| formula | system | method | remark | shortest H···O hydrogen-bond distance (surface O-H donor) [Å] | largest Δr(C–C) upon adsorption [Å] | largest change in C-O bond length on adsorption [Å] |
|---|---|---|---|---|---|---|
| benzaldehyde adsorbed on amorphous SiO2 with 4.1 OH per nm² | molecular adsorption, coverage 0.69 nm⁻² | r2SCAN+rVV10 | one small patch, and a learned potential made the glass; the surface is metastable, as it has a lower form; at best metastable, as a reacted form is lower in r2SCAN+rVV10 | 1.70 | -0.028 | 0.025 |